Computed values

Within HISS, the (100) facet of VW8 (space group I4/mmm) (t_film = 18.8 Å) is found to have a density of states within about 0.2 eV of the Fermi energy of 0.399 states/eV per atom.

Within HISS, PtAg2Cu4 (space group R3m) is found to have a density of states within about 0.2 eV of the Fermi energy of 0.240 states/eV per atom.

Within DFT (PBEsol), PtCu4Ga (space group P-3m1) is found to have a density of states within about 0.2 eV of the Fermi energy of 0.335 states/eV per atom.

Within r2SCAN+rVV10, the (110) surface of SrCa2Al (space group P4mm) (8.2 Å film) is found to have a density of states within about 0.2 eV of the Fermi energy of 0.880 states/eV per atom.

The (11-20) surface of SrLaIr2Ga2 (space group P-3m1) (4.3 Å film) was studied in DFT (PBEsol) (remark: doubtful), where its density of states within about 0.2 eV of the Fermi energy equals 0.595 states/eV per atom.

The (010) facet of TlNi3O6 (space group C2/m) (t_film = 4.2 Å) was studied in DFT (PBEsol), where its density of states within about 0.2 eV of the Fermi energy equals 0.870 states/eV per atom.

ZrFeSb (space group P6_3mc) was studied in MS0, where its density of states within about 0.2 eV of the Fermi energy equals 0.401 states/eV per atom, its electron spin polarization in an energy window around EF equals -5.26 % and its largest local spin magnetic moment μ_spin equals 1.731 μ_B.

Within DFT (PBEsol), the (11-20) facet of AgCu3Ni2Sn2 (space group R-3m) (t_film = 4.3 Å) (remark: doubtful) is found to have a density of states within about 0.2 eV of the Fermi energy of 0.506 states/eV per atom.

Within DFT (PBEsol), the (111) facet of EuPd3 (space group Pm-3m) (t_film = 4.7 Å) is found to have a density of states within about 0.2 eV of the Fermi energy of 3.102 states/eV per atom, an electron spin polarization in an energy window around EF of 76.28 % and a largest local spin magnetic moment μ_spin of 6.603 μ_B.

The (101) surface of CaZn (space group Pm-3m) (10.2 Å film) was studied in r2SCAN meta-GGA, where its density of states within about 0.2 eV of the Fermi energy equals 0.769 states/eV per atom.

Within HSE06 hybrid DFT, the (10-10) facet of Hf2ZnC (space group P6_3/mmc) (t_film = 14.0 Å) is found to have a density of states within about 0.2 eV of the Fermi energy of 0.436 states/eV per atom.

Within r2SCAN meta-GGA, Ru2CoNiAl4 (space group I4/mmm) is found to have a density of states within about 0.2 eV of the Fermi energy of 0.458 states/eV per atom.